r2SCAN+rVV10 run on β-ZrF4 (100) facet, reaction ZrI* + F* + HI(g) → ZrI2* + HF(g) at a top Zr atom (originally bonded to 6 F), 1.54 nm² cell (remark: not checked against measurements) finished: ligand uptake energy (negative = exothermic) = 0.39 eV